DFT results

[r2SCAN+rVV10] orthorhombic BaSr2Pt (No. 63): elastic constant (C11) = 46.2 GPa, elastic constant (C12) = 13.5 GPa, elastic constant (C13) = 17.5 GPa, elastic constant (C22) = 27.7 GPa, elastic constant (C23) = 9.2 GPa, elastic constant (C33) = 31.3 GPa
[HSE] monoclinic Rb2Pu3RuO12 (No. 3): calculated least direct gap = 1.89 eV
[r2SCAN+U] monoclinic Na2V(CO3)(PO4) (No. 4): field gradient Vzz (V) = -8.26 ×10²¹ V/m², field gradient's asymmetry (V) = 0.32, quadrupole coupling size (V) = 10.4 MHz, highest NQR line (V) = 2.20 MHz, field gradient Vzz (C) = 2.80 ×10²¹ V/m², field gradient's asymmetry (C) = 0.29
[r2SCAN+U] Ca8ZnCo3Si8O28 (P-4): energy above hull = 13 meV/atom, density = 3.35 g/cm³
[HSE] rhombohedral NdOF (remark: 4f levels left out): calculated band gap = 6.03 eV
[r²SCAN] Nb6Mo (C2/m): volume = 17.6 Å³/atom
[r²SCAN] orthorhombic TaFe2B (No. 63): largest spin moment within a sphere = 1.88 μB, best other order less best altermagnet = -40 meV per magnetic atom
[r²SCAN] tetragonal BiPdIrO6 (No. 102): mean Bader charge (Bi) = 2.36 e, mean Bader charge (Pd) = 1.41 e, mean Bader charge (Ir) = 1.97 e, mean Bader charge (O) = -0.96 e